First-principles data

crystal	space group	case	functional	remark	result
MoCo2	P63/mmc	(10-10) surface, 12.0 Å film	MS1	-	average DOS within approximately ±0.2 eV of the Fermi level 0.971 states/eV per atom; spin polarization near the Fermi level -8.86 %; highest spin moment of any atom 1.731 Bohr magnetons
tetragonal Ta$_{5}$Mo$_{4}$	I4/mmm, tetragonal	-	DFT (PBEsol)	-	average DOS within approximately ±0.2 eV of the Fermi level 0.696 states/eV per atom; G$_{VRH}$ 92.15 GPa; aggregate Young's modulus Y (VRH) 245.0 GPa; C$_{11}$ 384.4 GPa; C$_{12}$ 177.0 GPa; C$_{13}$ 154.5 GPa
Ni2HfGe2	P4/nmm	(100) surface, 3.8 Å film	DFT-LDA	-	average DOS within approximately ±0.2 eV of the Fermi level 0.672 states/eV per atom
cubic PtAg$_{3}$	Pm$\bar{3}$m, cubic	-	optB88-vdW	-	average DOS within approximately ±0.2 eV of the Fermi level 0.308 states/eV per atom; mean magnitude of the group velocity on the Fermi surface 9.269 10⁵ m/s
RhCo3Pt	-	(11-20) film, about 8 Å thick, with Ni for the outermost Rh	HSE06 hybrid DFT	-	average DOS within approximately ±0.2 eV of the Fermi level 0.278 states/eV per atom; spin polarization near the Fermi level 0.48 %; highest spin moment of any atom 2.325 Bohr magnetons
ZrTi2Te6	P-31m	sheet, 1 layer	SCAN+rVV10	-	average DOS within approximately ±0.2 eV of the Fermi level 0.428 states/eV per atom
orthorhombic CoPd$_{2}$Ni$_{5}$	Immm, orthorhombic	-	r2SCAN meta-GGA	-	average DOS within approximately ±0.2 eV of the Fermi level 0.954 states/eV per atom; spin polarization near the Fermi level -68.95 %; highest spin moment of any atom 2.055 Bohr magnetons
Hf3RuPd2	-	(110) film, about 9 Å thick, with Pt for the outermost Pd	DFT-LDA	-	average DOS within approximately ±0.2 eV of the Fermi level 0.778 states/eV per atom
cubic SnAu(110) surface	Pm$\bar{3}$m, cubic	slab thickness = 9.9 Å	MS0	-	average DOS within approximately ±0.2 eV of the Fermi level 0.430 states/eV per atom
hexagonal Hf$_{6}$PtTe$_{2}$(10$\bar{1}$0) surface	P$\bar{6}$2m, hexagonal	slab thickness = 6.6 Å	rMS-RPBEl	-	average DOS within approximately ±0.2 eV of the Fermi level 1.113 states/eV per atom
tetragonal Y$_{2}$ScAu$_{2}$(100) surface	P4/mbm, tetragonal	slab thickness = 11.9 Å	HSE06 hybrid DFT	-	average DOS within approximately ±0.2 eV of the Fermi level 0.689 states/eV per atom
rhombohedral Hf$_{2}$Ti$_{2}$C$_{3}$N	R$\bar{3}$m, rhombohedral	-	HSE06 hybrid DFT	-	average DOS within approximately ±0.2 eV of the Fermi level 0.175 states/eV per atom
Sr2Ag	-	(101) film, about 10 Å thick	SOGGA	-	average DOS within approximately ±0.2 eV of the Fermi level 0.872 states/eV per atom
monoclinic Au$_{8}$Ga$_{3}$Sn$_{2}$(100) surface	C2/m, monoclinic	slab thickness = 20.0 Å	BEEF-vdW	-	average DOS within approximately ±0.2 eV of the Fermi level 0.373 states/eV per atom
tetragonal Zr$_{3}$Fe$_{2}$Cu(110) surface	P4/mmm, tetragonal	slab thickness = 6.6 Å	DFT (PBEsol)	-	average DOS within approximately ±0.2 eV of the Fermi level 0.869 states/eV per atom
NiFe	-	slab cut parallel to the (110) plane, thickness ≈ 10 Å, indexed as {110} in the underlying cubic cell, Mn substituted for the outermost Fe	r2SCAN meta-GGA	-	average DOS within approximately ±0.2 eV of the Fermi level 0.562 states/eV per atom; spin polarization near the Fermi level -55.88 %; highest spin moment of any atom 4.095 Bohr magnetons
Y4RhNi	C2/c	(001) surface, 7.6 Å film	r²SCAN+rVV10	-	average DOS within approximately ±0.2 eV of the Fermi level 1.034 states/eV per atom
rhombohedral Mg$_{2}$Rh$_{3}$Ge$_{2}$	R$\bar{3}$m, rhombohedral	-	OFR2	-	average DOS within approximately ±0.2 eV of the Fermi level 0.468 states/eV per atom
PdCuZnAl	-	(110) film, about 11 Å thick	DFT-LDA	-	average DOS within approximately ±0.2 eV of the Fermi level 0.323 states/eV per atom
WSi	-	slab cut parallel to the (101) plane, ~11 Å thick, outermost Si replaced by Ge	MS0	-	average DOS within approximately ±0.2 eV of the Fermi level 0.357 states/eV per atom
anti-CdI2-type CTa$_{2}$	-	-	r2SCAN meta-GGA	-	average DOS within approximately ±0.2 eV of the Fermi level 0.225 states/eV per atom; mean magnitude of the group velocity on the Fermi surface 5.003 10⁵ m/s
monoclinic La$_{2}$Cu$_{2}$O$_{5}$(100) surface	C2/m, monoclinic	slab thickness = 6.1 Å	r2SCAN meta-GGA	-	average DOS within approximately ±0.2 eV of the Fermi level 0.266 states/eV per atom
tetragonal CaZrIr$_{2}$	P4/mmm, tetragonal	-	DFT (PBEsol)	-	average DOS within approximately ±0.2 eV of the Fermi level 0.321 states/eV per atom; mean magnitude of the group velocity on the Fermi surface 7.360 10⁵ m/s
SrCa3Zn	Cm	(010) surface, 6.2 Å film	DFT (PBEsol)	-	average DOS within approximately ±0.2 eV of the Fermi level 1.346 states/eV per atom
rhombohedral K$_{2}$AgNiBr$_{6}$	R$\bar{3}$, rhombohedral	-	DFT-LDA	-	average DOS within approximately ±0.2 eV of the Fermi level 0.361 states/eV per atom; highest spin moment of any atom 0.000 Bohr magnetons
tetragonal LaRhSb$_{2}$(101) surface	P4/nmm, tetragonal	slab thickness = 12.0 Å	r²SCAN+D3(BJ)	-	average DOS within approximately ±0.2 eV of the Fermi level 0.556 states/eV per atom
Ta4WC5	-	(100) film, about 14 Å thick ({211} on the underlying cubic axes), with V for the outermost Ta	mBEEF	-	average DOS within approximately ±0.2 eV of the Fermi level 0.330 states/eV per atom; spin polarization near the Fermi level 9.20 %; highest spin moment of any atom 1.215 Bohr magnetons
tetragonal V$_{2}$CoPd(110) surface	P4/mmm, tetragonal	slab thickness = 5.5 Å	r2SCAN meta-GGA	-	average DOS within approximately ±0.2 eV of the Fermi level 1.055 states/eV per atom
α-USi$_{2}$(100) surface	-	slab thickness = 5.8 Å	r²SCAN+SOC	-	average DOS within approximately ±0.2 eV of the Fermi level 2.584 states/eV per atom
MnAgAl2	P4/mmm	(110) surface, 3.9 Å film	MS-B86bl	doubtful	average DOS within approximately ±0.2 eV of the Fermi level 0.520 states/eV per atom
Ir2ZnAl	Fm-3m	(110) surface, 6.3 Å film	HSE06 hybrid DFT	doubtful	average DOS within approximately ±0.2 eV of the Fermi level 0.357 states/eV per atom
CrRu3	Imm2	(100) surface, 8.0 Å film	r2SCAN meta-GGA	doubtful: a missing or small moment may come from starting with too little spin, or none	average DOS within approximately ±0.2 eV of the Fermi level 1.125 states/eV per atom